Within r2SCAN+rVV10, a bilayer of α-In2Se3 (fourfold side up) on α-In2Se3 (fourfold side down) midway between AbBcA BaCcB and AbBcA CbAaC stacking (at +4% biaxial strain, sites lettered from the bottom, anions in capitals) (remark: not checked against measurements) is found to have a ΔE vs. AbBcA BaCcB stacking of 29.53 meV per unit cell and a perpendicular distance between facing atomic planes of neighbouring layers of 3.122 Å.